formula; space group; system; functional; remark; surface energy [J/m2]
Y3RuAl3Si2(11-21); P-62m, No. 189; -; r2SCAN; -; 1.50
W3CoB3(130); Cmcm, No. 63; no spin; r2SCAN; -; 3.15
LiCa3Te4(210); Pm-3m, No. 221; -; r2SCAN+rVV10; -; 0.49
Au2S3(001); Fdd2, No. 43; -; r2SCAN+rVV10; -; 0.23
YCu2Ge2(103); I4/mmm, No. 139; -; r2SCAN+rVV10; -; 1.27
SrCu4As2(10-17); R-3m, No. 166; -; r2SCAN+rVV10; -; 1.02
ErAsTe(102); Pnma, No. 62; -; r2SCAN+rVV10; -; 0.93
defect chalcopyrite HgAl2Te4(102); -; -; r2SCAN; -; 0.39
CsGdCdTe3(130); Cmcm, No. 63; -; r2SCAN+rVV10; -; 0.39
Mo3MnB4(102); Pm, No. 6; -; r2SCAN; -; 2.84
Ga5As3Se3(101); Cm, No. 8; -; r2SCAN; -; 0.58
Sr3Pt4Cd7(010); Immm, No. 71; -; r2SCAN; -; 0.76
YRu3B2; P6/mmm; (10-11) surface; PBEsol; -; 2.57
Fe5Co(112); P4/mmm, No. 123; -; r2SCAN; -; 2.79
NbMo6(10-11); R-3m, No. 166; -; r2SCAN; -; 3.23
Sr2La2Cr3SbO12; C2/m; (112) surface; r2SCAN; perhaps lowered by a distortion; 1.42
Gd3Si2O8Br; Ima2; (100) surface; r2SCAN; -; 0.87
Cu6MoO8; Pm-3; (110) surface; r2SCAN; may be polar; 1.08
Zr6Ti12O; R-3m; (12-32) surface; r2SCAN; -; 2.02
Ho2Pt8B(001); Amm2, No. 38; -; r2SCAN; -; 1.25
Ti3InN(100); Pm-3m, No. 221; -; r2SCAN; -; 1.77
rhombohedral perovskite BiAlO3(10-14); -; -; r2SCAN; -; 1.20
Hf2TaMn3(11-20); P6_3/mmc, No. 194; -; r2SCAN; -; 2.32
cubic spinel CdCr2O4(211); -; -; r2SCAN+U; may be polar; 1.92
Tb2Co3Ge5(011); Ibam, No. 72; -; r2SCAN; -; 1.39
Sr3(BO3)P(11-24); P6_3/mmc, No. 194; -; r2SCAN; -; 0.90
NaHgIn(111); Pnma, No. 62; -; r2SCAN; -; 0.48
Ba3LaO4; C2/m; (31-1) surface; r2SCAN; -; 0.44
NdBi3S6(001); P2_1/m, No. 11; -; r2SCAN+rVV10; -; 0.44
full-Heusler Ni2MnSb(110); -; -; r2SCAN; -; 1.03
Tm4B3C4(-111); P-1, No. 2; -; r2SCAN; -; 1.31
La5Te5S2(20-3); C2/m, No. 12; -; r2SCAN+rVV10; -; 0.62